First-principles data

[DFT-r2SCAN] NbVMo2 [Fm-3m, cubic]: Nb 4d PDOS per atom integrated over occupied states = 4.3, DOS-weighted average of E − E_F over occupied Nb 4d states = -2.24 eV, V 3d PDOS per atom integrated over occupied states = 3.8, DOS-weighted average of E − E_F over occupied V 3d states = -1.52 eV, Mo 4d PDOS per atom integrated over occupied states = 5.3, DOS-weighted average of E − E_F over occupied Mo 4d states = -2.07 eV
[DFT-r2SCAN] AcRhRuO6 [P312, trigonal]: Rh 4d PDOS per atom integrated over occupied states = 7.0, DOS-weighted average of E − E_F over occupied Rh 4d states = -3.34 eV, Ac 6d PDOS per atom integrated over occupied states = 0.9, DOS-weighted average of E − E_F over occupied Ac 6d states = -4.27 eV, Ac 5f PDOS per atom integrated over occupied states = 0.4, DOS-weighted average of E − E_F over occupied Ac 5f states = -3.62 eV
[DFT-r2SCAN] Sc2Ru2In [Immm, orthorhombic]: Sc 3d PDOS per atom integrated over occupied states = 1.7, DOS-weighted average of E − E_F over occupied Sc 3d states = -1.89 eV, Ru 4d PDOS per atom integrated over occupied states = 7.5, DOS-weighted average of E − E_F over occupied Ru 4d states = -2.15 eV, In 5s PDOS per atom integrated over occupied states = 1.2, DOS-weighted average of E − E_F over occupied In 5s states = -6.34 eV
[DFT-r2SCAN] Ni5Zn4 [I4/mmm, tetragonal]: Ni 3d PDOS per atom integrated over occupied states = 9.0, DOS-weighted average of E − E_F over occupied Ni 3d states = -1.65 eV, Zn 3d PDOS per atom integrated over occupied states = 10, DOS-weighted average of E − E_F over occupied Zn 3d states = -7.46 eV
[r²SCAN+U] LiCo(CO3)2 [R-3, rhombohedral]: Co 3d PDOS per atom integrated over occupied states = 7.2, occupied Co 3d band center relative to the valence band maximum = -1.93 eV, C 2p PDOS per atom integrated over occupied states = 1.4, occupied C 2p band center relative to the valence band maximum = -6.23 eV, O 2p PDOS per atom integrated over occupied states = 4.8, occupied O 2p band center relative to the valence band maximum = -3.45 eV
[DFT-r2SCAN] Y2Ir3Si4 [Cmce, orthorhombic]: Y 4d PDOS per atom integrated over occupied states = 2.3, DOS-weighted average of E − E_F over occupied Y 4d states = -3.11 eV, Ir 5d PDOS per atom integrated over occupied states = 8.1, DOS-weighted average of E − E_F over occupied Ir 5d states = -3.49 eV, Si 3p PDOS per atom integrated over occupied states = 2.8, DOS-weighted average of E − E_F over occupied Si 3p states = -4.02 eV
[DFT-r2SCAN] Sr2TiPt4Sn3 [P-4m2, tetragonal]: Ti 3d PDOS per atom integrated over occupied states = 2.8, DOS-weighted average of E − E_F over occupied Ti 3d states = -1.80 eV, Pt 5d PDOS per atom integrated over occupied states = 9.1, DOS-weighted average of E − E_F over occupied Pt 5d states = -3.49 eV, Sn 5s PDOS per atom integrated over occupied states = 1.5, DOS-weighted average of E − E_F over occupied Sn 5s states = -7.89 eV
[DFT-r2SCAN] LaTiTeO6 [P312, trigonal]: La 5d PDOS per atom integrated over occupied states = 1.0, DOS-weighted average of E − E_F over occupied La 5d states = -5.36 eV, La 4f PDOS per atom integrated over occupied states = 0.2, DOS-weighted average of E − E_F over occupied La 4f states = -4.27 eV, Ti 3d PDOS per atom integrated over occupied states = 1.9, DOS-weighted average of E − E_F over occupied Ti 3d states = -5.14 eV
[DFT-r2SCAN] Y6Rh2Al [Immm, orthorhombic]: Y 4d PDOS per atom integrated over occupied states = 2.0, DOS-weighted average of E − E_F over occupied Y 4d states = -1.66 eV, Rh 4d PDOS per atom integrated over occupied states = 8.4, DOS-weighted average of E − E_F over occupied Rh 4d states = -2.69 eV, Al 3p PDOS per atom integrated over occupied states = 2.5, DOS-weighted average of E − E_F over occupied Al 3p states = -1.68 eV
[r²SCAN+rVV10] Cs5SbSe4Cl2 [Amm2]: Cs 5p PDOS per atom integrated over occupied states = 6.0, occupied Cs 5p band center relative to the valence band maximum = -7.90 eV, Sb 5s PDOS per atom integrated over occupied states = 1.4, occupied Sb 5s band center relative to the valence band maximum = -9.92 eV, Sb 5p PDOS per atom integrated over occupied states = 2.6, Se 4p PDOS per atom integrated over occupied states = 4.9
[r²SCAN+U] SrMoAsO6 [P312, trigonal]: Mo 4d PDOS per atom integrated over occupied states = 3.4, occupied Mo 4d band center relative to the valence band maximum = -4.56 eV, As 4s PDOS per atom integrated over occupied states = 0.7, occupied As 4s band center relative to the valence band maximum = -10.02 eV, As 4p PDOS per atom integrated over occupied states = 1.1, occupied As 4p band center relative to the valence band maximum = -6.50 eV
[r²SCAN+rVV10] C14H10AgN5O3S2 [P2/c, monoclinic]: N 2p PDOS per atom integrated over occupied states = 2.9, occupied N 2p band center relative to the valence band maximum = -6.06 eV, H 1s PDOS per atom integrated over occupied states = 0.7, occupied H 1s band center relative to the valence band maximum = -7.20 eV, S 3p PDOS per atom integrated over occupied states = 3.8, occupied S 3p band center relative to the valence band maximum = -4.24 eV
[DFT-r2SCAN] CaPtIrO6 [P-31c, trigonal]: Pt 5d PDOS per atom integrated over occupied states = 7.5, occupied Pt 5d band center relative to the valence band maximum = -4.00 eV, Ir 5d PDOS per atom integrated over occupied states = 6.2, occupied Ir 5d band center relative to the valence band maximum = -4.74 eV, O 2p PDOS per atom integrated over occupied states = 4.9, occupied O 2p band center relative to the valence band maximum = -3.63 eV
[DFT-r2SCAN] WNiP2 [P6_3/mmc, hexagonal]: W 5d PDOS per atom integrated over occupied states = 5.2, DOS-weighted average of E − E_F over occupied W 5d states = -3.88 eV, Ni 3d PDOS per atom integrated over occupied states = 8.8, DOS-weighted average of E − E_F over occupied Ni 3d states = -3.12 eV, P 3p PDOS per atom integrated over occupied states = 3.6, DOS-weighted average of E − E_F over occupied P 3p states = -5.20 eV
[DFT-r2SCAN] Ca2BiIrO8 [Cmmm, orthorhombic]: O 2p PDOS per atom integrated over occupied states = 4.9, occupied O 2p band center relative to the valence band maximum = -2.34 eV
[DFT-r2SCAN] V6Au2CN [P4/mmm, tetragonal]: V 3d PDOS per atom integrated over occupied states = 3.8, DOS-weighted average of E − E_F over occupied V 3d states = -2.15 eV, Au 5d PDOS per atom integrated over occupied states = 9.5, DOS-weighted average of E − E_F over occupied Au 5d states = -5.41 eV, C 2p PDOS per atom integrated over occupied states = 3.4, DOS-weighted average of E − E_F over occupied C 2p states = -4.41 eV
[DFT-r2SCAN] La2RhAgIn [P2_1/m, monoclinic]: La 5d PDOS per atom integrated over occupied states = 2.1, DOS-weighted average of E − E_F over occupied La 5d states = -2.05 eV, La 4f PDOS per atom integrated over occupied states = 0.2, DOS-weighted average of E − E_F over occupied La 4f states = -1.81 eV, Rh 4d PDOS per atom integrated over occupied states = 8.3, DOS-weighted average of E − E_F over occupied Rh 4d states = -2.57 eV
[r²SCAN+rVV10] TlPb2YBr8 [P2/m, monoclinic]: Tl 6s PDOS per atom integrated over occupied states = 2.0, occupied Tl 6s band center relative to the valence band maximum = -3.28 eV, Tl 6p PDOS per atom integrated over occupied states = 0.8, Pb 6s PDOS per atom integrated over occupied states = 2.0, occupied Pb 6s band center relative to the valence band maximum = -6.83 eV, Pb 6p PDOS per atom integrated over occupied states = 1.3
[r²SCAN+rVV10] Li3USn2Te6 [C2/m, monoclinic]: U 6d PDOS per atom integrated over occupied states = 2.6, U 5f PDOS per atom integrated over occupied states = 2.9, occupied U 5f band center relative to the valence band maximum = -1.19 eV, Sn 5s PDOS per atom integrated over occupied states = 1.9, occupied Sn 5s band center relative to the valence band maximum = -5.78 eV, Sn 5p PDOS per atom integrated over occupied states = 1.9
[DFT-r2SCAN] Sc3GaO6 [R-3, rhombohedral]: O 2p PDOS per atom integrated over occupied states = 5.0, occupied O 2p band center relative to the valence band maximum = -1.75 eV
[DFT-r2SCAN] Mg15Cu [P-6m2]: Cu 3d PDOS per atom integrated over occupied states = 9.9, DOS-weighted average of E − E_F over occupied Cu 3d states = -2.84 eV
[DFT-r2SCAN] Gd3TaO7 [Pnma]: Gd 5d PDOS per atom integrated over occupied states = 1.1, occupied Gd 5d band center relative to the valence band maximum = -2.48 eV, Gd 4f PDOS per atom integrated over occupied states = 7.1, occupied Gd 4f band center relative to the valence band maximum = -2.34 eV, Ta 5d PDOS per atom integrated over occupied states = 2.3, occupied Ta 5d band center relative to the valence band maximum = -4.02 eV
[r²SCAN+rVV10] CsSmCdTe3 [Cmcm, orthorhombic]: Cs 5p PDOS per atom integrated over occupied states = 6.0, occupied Cs 5p band center relative to the valence band maximum = -8.45 eV, Sm 5d PDOS per atom integrated over occupied states = 1.9, Cd 4d PDOS per atom integrated over occupied states = 10, occupied Cd 4d band center relative to the valence band maximum = -8.50 eV, Te 5s PDOS per atom integrated over occupied states = 1.8
[DFT-r2SCAN] LaMnGe2 [Cmcm, orthorhombic]: La 5d PDOS per atom integrated over occupied states = 2.2, DOS-weighted average of E − E_F over occupied La 5d states = -2.59 eV, La 4f PDOS per atom integrated over occupied states = 0.2, DOS-weighted average of E − E_F over occupied La 4f states = -1.62 eV, Mn 3d PDOS per atom integrated over occupied states = 5.6, DOS-weighted average of E − E_F over occupied Mn 3d states = -3.25 eV
[r²SCAN+U] Sc2Cr2O7 [C2/m, monoclinic]: Sc 3d PDOS per atom integrated over occupied states = 1.1, occupied Sc 3d band center relative to the valence band maximum = -3.90 eV, Cr 3d PDOS per atom integrated over occupied states = 3.9, occupied Cr 3d band center relative to the valence band maximum = -3.36 eV, O 2p PDOS per atom integrated over occupied states = 4.9, occupied O 2p band center relative to the valence band maximum = -3.47 eV
[DFT-r2SCAN] Sr3Mg6In5 [Immm, orthorhombic]: In 5s PDOS per atom integrated over occupied states = 1.5, DOS-weighted average of E − E_F over occupied In 5s states = -5.60 eV, In 5p PDOS per atom integrated over occupied states = 3.4, DOS-weighted average of E − E_F over occupied In 5p states = -1.80 eV
[DFT-r2SCAN] Zr6ON5 [C2/m, monoclinic]: Zr 4d PDOS per atom integrated over occupied states = 2.5, DOS-weighted average of E − E_F over occupied Zr 4d states = -4.22 eV, O 2p PDOS per atom integrated over occupied states = 5.0, DOS-weighted average of E − E_F over occupied O 2p states = -7.01 eV, N 2p PDOS per atom integrated over occupied states = 4.1, DOS-weighted average of E − E_F over occupied N 2p states = -5.53 eV
[DFT-r2SCAN] Hf6ZnSe2 [P-62m, hexagonal]: Hf 5d PDOS per atom integrated over occupied states = 3.3, DOS-weighted average of E − E_F over occupied Hf 5d states = -2.26 eV, Zn 3d PDOS per atom integrated over occupied states = 9.9, DOS-weighted average of E − E_F over occupied Zn 3d states = -7.80 eV, Se 4p PDOS per atom integrated over occupied states = 4.3, DOS-weighted average of E − E_F over occupied Se 4p states = -6.17 eV
[DFT-r2SCAN] La2Cu4AgGe3 [P-4m2, tetragonal]: Ag 4d PDOS per atom integrated over occupied states = 9.8, DOS-weighted average of E − E_F over occupied Ag 4d states = -5.43 eV, Ge 4s PDOS per atom integrated over occupied states = 1.5, DOS-weighted average of E − E_F over occupied Ge 4s states = -8.73 eV, Ge 4p PDOS per atom integrated over occupied states = 3.3, DOS-weighted average of E − E_F over occupied Ge 4p states = -2.79 eV
[DFT-r2SCAN] K3NdV2O8 [P21/m]: K 3p PDOS per atom integrated over occupied states = 6.0, occupied K 3p band center relative to the valence band maximum = -11.40 eV, Nd 5d PDOS per atom integrated over occupied states = 1.2, occupied Nd 5d band center relative to the valence band maximum = -2.47 eV, V 3d PDOS per atom integrated over occupied states = 3.0, occupied V 3d band center relative to the valence band maximum = -2.80 eV
[DFT-r2SCAN] TaFe3 [R3m, rhombohedral]: Ta 5d PDOS per atom integrated over occupied states = 4.1, DOS-weighted average of E − E_F over occupied Ta 5d states = -2.78 eV, Fe 3d PDOS per atom integrated over occupied states = 6.7, DOS-weighted average of E − E_F over occupied Fe 3d states = -2.83 eV
[r²SCAN+rVV10] FrK5I6 [C2/m]: K 3p PDOS per atom integrated over occupied states = 6.0, occupied K 3p band center relative to the valence band maximum = -12.36 eV, I 5p PDOS per atom integrated over occupied states = 5.7, occupied I 5p band center relative to the valence band maximum = -0.56 eV